We ran r2SCAN+U on NiPtGeO6 (P-31c) and found that its states at Fermi level with spin-orbit coupling is 0.32 per eV per atom.
When Sm3Pt7Sb4 (C2/m) is calculated with r2SCAN meta-GGA, the interband ε2 (3 eV) is 17 and the interband ε2 (5 eV) is 9.2.
We ran r2SCAN+rVV10 on C12H11NO3 (P-1) and found that its bulk over shear modulus is 2.16, its longitudinal sound speed is 3.66 km/s, its transverse sound speed is 1.96 km/s, its mean sound speed is 2.19 km/s, its Debye temperature is 314 K and its minimum lattice thermal conductivity is 0.98 W/(m K).
We ran r2SCAN meta-GGA on Sc3CoRu2Sn3 (P-62m) and found that its net moment is 0.11 μB/atom.
We ran r2SCAN meta-GGA on SrMgPt4 (F-43m) and found that its electrons per atom (filled shells, Pt 5d) is 9.1 and its band centre from the Fermi level (filled shells, Pt 5d) is -3.22 eV.
When BaSr4Zn5 (P4/mmm) is calculated with r2SCAN meta-GGA, the shear modulus is 18.3 GPa, the Young's modulus is 44.8 GPa, the Poisson ratio is 0.22, the density is 4.48 g/cm³, the hydrostatic bulk modulus is 26.9 GPa and the universal anisotropy index is 0.10.
When Ti3Te3S (P21/m) is calculated with r2SCAN meta-GGA, the field gradient Vzz (S) is 0.74 ×10²¹ V/m², the field gradient's asymmetry (S) is 0.70, the quadrupole coupling size (S) is 1.24 MHz and the highest NQR line (S) is 0.671 MHz.
We ran r2SCAN meta-GGA on Ti3RhIr2 (Cmmm) and found that its states at the Fermi level per eV per atom of its element (Ti 3d) is 1.35, its states at the Fermi level per eV per atom of its element (Rh 4d) is 0.50 and its states at the Fermi level per eV per atom of its element (Ir 5d) is 0.35.
We ran r2SCAN meta-GGA on LaSc2MgAu4 (R-3m) and found that its volume is 21.4 Å³/atom.
When Cs2UI5Cl (I4mm) is calculated with r2SCAN+U, the mean Bader charge (Cs) is 0.87 e, the mean Bader charge (U) is 2.10 e, the mean Bader charge (I) is -0.63 e and the mean Bader charge (Cl) is -0.68 e.
We ran r2SCAN meta-GGA on MoIr2 (Cmcm) and found that its permittivity at 633 nm (ε1) is 11 and its permittivity at 633 nm (ε2) is 39.
We ran r2SCAN meta-GGA on K2Pt (Fm-3m) and found that its electron density of states mass is 1.3 m_e, its effective density of conduction states at 300 K is 3.8e+19 per cm³, its distance to the next conduction band is 2.63 eV, its hole mass is 25 m_e, its hole density of states mass is 32 m_e and its effective density of valence states at 300 K is 4.5e+21 per cm³.
When Y6SiP2Te3 (C2/m) is calculated with r2SCAN+rVV10, the nearest neighbours (Y–P) is 2.80 Å, the nearest neighbours (Y–Si) is 2.83 Å and the nearest neighbours (Y–Te) is 3.11 Å.
We ran r2SCAN meta-GGA on Y3ScRu4 (P4/mmm) and found that its elastic constant (C11) is 225 GPa, its elastic constant (C12) is 73.5 GPa, its elastic constant (C13) is 73.9 GPa, its elastic constant (C33) is 229 GPa, its elastic constant (C44) is 37.6 GPa and its elastic constant (C66) is 38.0 GPa.
When OsSbTe (P21/c) is calculated with r2SCAN meta-GGA, the volume is 22.5 Å³/atom.
When Ba2P6O17 (P21/c) is calculated with r2SCAN meta-GGA, the energy of formation is -2.54 eV/atom.
We ran r2SCAN meta-GGA on Ti3Rh2Au (P4/mmm) and found that its mean Bader charge (Ti) is 1.39 e, its mean Bader charge (Rh) is -1.45 e and its mean Bader charge (Au) is -1.27 e.
When Sc3AsOS (P21/m) is calculated with r2SCAN meta-GGA, the energy of formation is -2.23 eV/atom.
We ran r2SCAN meta-GGA on Mg7In3 (C2/m) and found that its nearest neighbours (Mg–In) is 3.08 Å and its nearest neighbours (Mg–Mg) is 3.13 Å.
We ran r2SCAN meta-GGA on LiAlOS (Pmc21) and found that its electrons per atom (filled shells, Al 3p) is 1.1, its band centre from the valence band top (filled shells, Al 3p) is -4.76 eV, its electrons per atom (filled shells, O 2p) is 5.3, its band centre from the valence band top (filled shells, O 2p) is -3.39 eV, its electrons per atom (filled shells, S 3p) is 5.0 and its band centre from the valence band top (filled shells, S 3p) is -1.70 eV.
When CsAcMo2O8 (P-3m1) is calculated with r2SCAN meta-GGA, the theoretical least direct gap with spin-orbit coupling is 4.70 eV.
We ran r2SCAN meta-GGA on Ho3Ni6Si2 (Im-3m) and found that its interband ε2 (3 eV) is 11 and its interband ε2 (5 eV) is 7.7.
We ran r2SCAN meta-GGA on Ba4Zn3Ge (Pmm2) and found that its plasma frequency is 1.88 eV, its rms Fermi velocity is 2.66 ×10⁵ m/s, its resistivity times mean free path is 42.5 ×10⁻¹⁶ Ω m², its lowest plasma frequency is 0.82 eV, its highest plasma frequency is 2.35 eV and its resistivity times mean free path along best axis is 28.7 ×10⁻¹⁶ Ω m².
We ran r2SCAN+rVV10 on SrSn2Bi (P4/mmm) and found that its width of hyperbolic range is 0.00 eV and its mean interband ε2 from 800 to 2500 nm is 51.